crystal  space group  system  method  remark  result  experiment
Heusler Co2MnGa  -  Bi_Mn, 1 in 8  PBEsol  -  density of states within about 0.4 eV of the Fermi energy 0.647 states/eV per atom; spin polarization near the Fermi level 53.57 %; total spin moment ms of the cell 30.52 μB; largest atomic spin magnetic moment 2.794 μB  -
Sc2ZrAlC  P4/mmm  -  PET-OMAD-S (machine-learned potential)  -  cell volume per atom 17.8 Å³ per atom  -
HfTi3Pt18In2  I4mm  -  PBEsol  -  formation enthalpy -0.79 eV/atom  -
NaAuI3  C2/m  -  WC  -  electron effective mass 0.37 mₑ  -
La2Ir4ZnGe3  P-4m2  neutral N_i, 30-atom cell  r²SCAN+rVV10  -  density of states within about 0.4 eV of the Fermi energy 0.464 states/eV per atom  -
silver(III) fluoride(100) slab  Pnma  8.6 Å film  HSE06  -  ionization potential 9.48 eV  -
Mn2CoPt2Ni11  Pmmm  neutral Va_Ni (site 1 of 4), 32-atom cell  r2SCAN  -  density of states within about 0.4 eV of the Fermi energy 0.866 states/eV per atom; spin polarization near the Fermi level -59.21 %; total spin moment ms of the cell 36.07 μB; largest atomic spin magnetic moment 3.811 μB  -
vanadia  C2/m  two-dimensional crystal, 2 layers  rVV10  -  ionization potential 8.81 eV  -
Na3Ba3PBi2(10-10) slab  P-62m  21.7 Å film  LDA  -  electron affinity (EA) 2.89 eV  -
Mn3Zn2Ga2(100) slab  C2/m  13.4 Å film  r2SCAN  -  work function 4.20 eV  -
Au3Cu  Pm-3m  Cr_Au, 16.7% Cr  r2SCAN  -  density of states within about 0.4 eV of the Fermi energy 0.308 states/eV per atom; spin polarization near the Fermi level -5.08 %; total spin moment ms of the cell 4.502 μB; largest atomic spin magnetic moment 3.979 μB  -
AlPS2Se2  P222  Ge_P (next to 4 Se), 1 in 4  TASK  -  computed largest spacing between adjacent energy levels near the Fermi level 2.572 eV; computed occupied-unoccupied gap 0.000 eV  -
TaMo15Ga8C8  P3m1  -  optB88-vdW  -  density of states within about 0.4 eV of the Fermi energy 0.587 states/eV per atom  -
W4MoS10  R3m  As_S (site 5 of 10), 1 in 30  rVV10  -  computed largest spacing between adjacent energy levels near the Fermi level 0.605 eV; computed occupied-unoccupied gap 0.000 eV  -
silicon dioxide  Cc  Ag_Si (site 2 of 2), 1 in 12  r²SCAN+D3(BJ)  doubtful: the cell isn't fully relaxed  substitution energy 13.09 eV  -
Cd2HgSeTe2  Cmc21  -  r2SCAN  -  a-axis lattice constant 13.62 Å; unit-cell edge length b 7.855 Å; unit-cell parameter c 7.444 Å  -
CaCu5-type SrPt5  -  Co_Pt (6-fold site), 1 in 30  PBEsol  doubtful  total spin moment ms of the cell 1.98 μB  -
Pd3In(311) slab  Pm-3m  7.2 Å film  vdW-DF-C09  -  computed band gap 0.00 eV  -
NiAs-type magnesium telluride  -  -  M06-SX  -  computed largest spacing between adjacent energy levels near the Fermi level 1.678 eV; computed occupied-unoccupied gap 1.678 eV  MgTe (phase not stated): band gap = 3.6 eV
Hf3GeO8  I-42m  Si_Ge, 1 in 4  GW (G₀W₀@r²SCAN)  -  computed largest spacing between adjacent energy levels near the Fermi level 6.476 eV; computed occupied-unoccupied gap 6.476 eV  -
MnGa12  Im-3  (001) surface, 11.2 Å film  HSE06  -  density of states within about 0.2 eV of the Fermi energy 0.284 states/eV per atom; spin polarization near the Fermi level -3.60 %; largest atomic spin magnetic moment 3.860 μB  -
Ta3B2  P4/mbm  Sb_Ta (12-fold site), 1 in 18  HSE06  -  substitution energy 3.16 eV  -
MgCd2STe2  Cm  -  r2SCAN  -  cell volume per atom 31.0 Å³ per atom  -
Ga5N2PAs2  Cm  neutral Va_N (site 1 of 2), 30-atom cell, from the pure elements  PBEsol  -  ΔEf 0.82 eV  -
Pd6SnSb2(10-10) slab  P-62m  19.3 Å film  r²SCAN+SOC  -  computed band gap 0.00 eV  -
Zr2AlC  R-3m  -  PBEsol  -  density of states within about 0.4 eV of the Fermi energy 0.421 states/eV per atom  -
CaB2S4  Cc  neutral S vacancy (site 4 of 4), 42-atom cell, from the pure elements  HSE06  -  ΔEf 1.40 eV  -
pyrite-type iron ditelluride(001) slab  -  15.4 Å film  r²SCAN+rVV10  -  ionization potential 4.95 eV  -
MnPt5(100) slab  Cmmm  7.7 Å film  PBEsol  -  density of states within about 0.2 eV of the Fermi energy 1.135 states/eV per atom; spin polarization near the Fermi level 24.47 %; largest atomic spin magnetic moment 4.088 μB  -
Au7CuAl2  I4/mmm  neutral Va_Al, 30-atom cell  r2SCAN  -  avg. 1NN radial relaxation around the defect (+ outward, − inward) -0.116 Å; maximum host-atom displacement Δr_max 0.137 Å  -
strontium hydride fluoride(100) slab  P4/nmm  14.3 Å film  HSE06  -  ionization potential 4.55 eV  -
AgAlSnSe4  Imma  -  TPSS  -  computed occupied-unoccupied gap 0.147 eV  -